{"compound": "silicon carbide (SiC)", "space_group": "F-43m", "system": "strained along the (111) plane normal, no lateral cell relaxation", "method": "HSE06 on r2SCAN geometries", "remark": "not checked against measurements", "ideal strength under uniaxial strain (estimated at the r2SCAN peak strain) [GPa]": 50.5}